[DFT-PBE] ordered CdSe0.5Te0.5 (#160): bulk modulus = 39 GPa
[PET-OMat-S (machine-learned potential)] InMo4Se8 (#216), under uniaxial strain of +1.5% in the [110] direction: average volume per atom = 22 Å³/atom